Calculated properties

formula; case; functional; remark; result
As vacancy in the interface region of Al2O3 on As-terminated GaAs(001); 9.4 Å into the GaAs from interface 1, the upper As-terminated (001) face of GaAs against Al2O3, at a site bonded to 4 Ga; HISS; "one site in one model; the defect moves or rebonds away from this site; not converged with the cell's size; the same calculation in HSE06 missed its lab check"; E_t − E_v (-1/-3), GaAs 1.12 eV
arsenic dangling bond with three Ga neighbours plus an added H atom, near the interface of a HfO2 on GaAs(110) stack; 1.1 Å into the GaAs from interface 2, lower (110) face of GaAs against HfO2; TASK; "one site in one model; a metastable level in HSE06; a lower structure may be missing; the passivant doesn't stay bonded at the defect; the defect moves or rebonds away from this site; its depth differs with its charge; the same calculation in HSE06 missed its lab check"; E_t − E_v (0/-1), GaAs 1.52 eV